Computed values

a-InGaZnO₄ obtained at a quenching rate of 3 K ps⁻¹, In atom (bonded to 6 O at 2.11 to 2.57 Å), no defects, quench #8 by LAK on r2SCAN geometries (remark: such values missed their lab check, which had only other elements; a learned potential made the glass) => ¹¹⁵In NMR quadrupolar coupling parameter C_Q 202 MHz